[HSE06@PBE] Al2Te3 (R3), +4.5% shear strain between [1-100] and [0001]: computed direct gap Eg,dir = 1.298 eV; vs experiment: unstrained Al2Te3 (wurtzite, P63mc): optical gap 2.2 eV (300 K)
[PBE0@PBE] Si11Sn (Cm): computed direct gap Eg,dir = 1.609 eV
[DFT-PBE] MgO (Fm-3m): computed direct gap Eg,dir = 4.789 eV; vs experiment: band gap 7.67 eV (ground-state structure, not zinc-blende; at Γ)
[TASK] SiC (P3m1), -0.75% biaxial strain in the (0001) plane: computed direct gap Eg,dir = 3.662 eV; vs experiment: unstrained SiC (cubic, F-43m): smallest direct gap 6.0 eV (300 K)
[HSEsol] CdCu2O4Sn (C2/m), +0.75% biaxial strain in the (001) plane: computed direct gap Eg,dir = 1.685 eV
[HSE06+D3(BJ)] GeSSe, sheet, -1% biaxial strain in its plane: computed direct gap Eg,dir = 1.386 eV
[DFT-PBE] Ba3P2SeZn (P4/mmm): computed direct gap Eg,dir = 0.824 eV
[DFT-HSE06] ordered GeS1.75Se0.25 (R3m), on the lattice of Sn4S7Se: computed direct gap Eg,dir = 1.071 eV
[DFT-PBE] ordered Sc0.5Al0.5N (I41/amd), at 9 GPa: computed direct gap Eg,dir = 1.010 eV
[PBE0@PBE] InAl2N3 (P3m1), -3% biaxial strain in the (0001) plane: computed direct gap Eg,dir = 2.809 eV
[HSE06@PBE] CaHf2O6Sn (Amm2): computed direct gap Eg,dir = 4.329 eV
[GW (G0W0@PBE)] Sc2AlN3 (P-3m1): computed direct gap Eg,dir = 3.006 eV
[B3LYP] MgO3Ti (P4mm): computed direct gap Eg,dir = 5.218 eV; vs experiment: MgO3Ti (geikielite, R-3): band gap 3.7 eV
[HSE03] CuGaO8W2 (P2), +3% biaxial strain in the (001) plane: computed direct gap Eg,dir = 1.324 eV
[HSEsol] SnO2 (P3221): computed direct gap Eg,dir = 3.336 eV; vs experiment: SnO2 (P42/mnm): band gap 3.5 eV (approximate)
[HSE06@PBE] Br3Sb (C2/m), -1.6% uniaxial strain along [100]: computed direct gap Eg,dir = 2.850 eV
[DFT-PBEsol] TiSi5C6 (P3m1): computed direct gap Eg,dir = 1.368 eV
[DFT-PBE] antifluorite Cl6K2Pt (Fm-3m): computed direct gap Eg,dir = 1.776 eV
[DFT-PBE] BAlP2 (P-4m2): computed direct gap Eg,dir = 0.769 eV
[HSE03] OSn (Pmn21): computed direct gap Eg,dir = 2.602 eV; vs experiment: OSn (P4/nmm): smallest direct gap 2.27 eV
[B3LYP] O4SiTi (P-6m2), -0.5% uniaxial strain along [11-20]: computed direct gap Eg,dir = 5.740 eV
[HSE06@PBE] ordered In0.25Al0.75P0.5As0.5 (Pmm2): computed direct gap Eg,dir = 2.035 eV
[PW91] InN5Sc2Y2 (I4mm), -2% biaxial strain in the (001) plane: computed direct gap Eg,dir = 0.359 eV
[revPBE] NbO5Ta (Pm), -1.2% biaxial strain in the (001) plane: computed direct gap Eg,dir = 2.772 eV
[GLLB-SC] GeN2OSi (P21), +3% biaxial strain in the (100) plane: computed direct gap Eg,dir = 5.295 eV
[DFT-HSE06] ordered Ge0.9Si0.1 (I-4m2), +3.38% shear strain between [001] and [110] (remark: doubtful: the step to a band edge, which was taken from another method's bands, may not hold here): computed direct gap Eg,dir = 0.810 eV
[DFT-PBEsol] N11Si6Y3 (P4bm), -0.75% biaxial strain in the (110) plane: computed direct gap Eg,dir = 3.065 eV
[GLLB-SC] HfWO5 (C2), at 8 GPa: computed direct gap Eg,dir = 4.586 eV
[HSE06@PBE] O6Pb2SnZr (R3m): computed direct gap Eg,dir = 4.111 eV
[HSE06@PBE] B2Na4O5 (C2/c), +2% biaxial strain in the (100) plane, other dimensions held: computed direct gap Eg,dir = 5.193 eV
[HSE03] Au2Br2ClNa (P3m1), at 0.5 GPa: computed direct gap Eg,dir = 0.843 eV
[GW (G0W0@PBE)] F2H4N2Sn (C2/m): computed direct gap Eg,dir = 5.628 eV